Calculated properties

Nd2Zn6Ge3 (P-62m) was studied in r2SCAN, quasi-harmonic to first order, where its mean linear thermal expansion at 300 K by r2SCAN equals 16.6 10⁻⁶/K, its mean linear thermal expansion from 300 to 1000 K by r2SCAN equals 17.1 10⁻⁶/K, its mean Grüneisen parameter at 300 K by r2SCAN equals 1.96 and its thermal pressure coefficient at 300 K by r2SCAN equals 4.19 MPa/K.